Simulation summary

Al1 Ge1 Ni1 (space group F-43m) by r²SCAN → volume 15 Å³ per atom